Calculated properties

Formula  Space group  Case  Functional  Remark  Isotropic ¹¹⁵In hyperfine coupling a [MHz]  Axial ¹¹⁵In hyperfine coupling b (A∥ = a + 2b) [MHz]
bixbyite In2O3  Ia-3  N on O's site next to Si on In's site, charge +3, spin 1/2, on the In site with 6 O at a mean 2.19 Å, about C1 symmetry, nucleus: In with 5 O at 2.12 to 2.15 Å, 3.0 Å from the atom with the most spin  PBEsol on HSE06 geometries  the isotropic part lacks core polarization  -14.2  1.04